DFT results

Q: What does r2SCAN give for Y3Ru3Ga (space group Cmcm, no. 63)?
A: The magnetic moment is 0.0 μB per atom.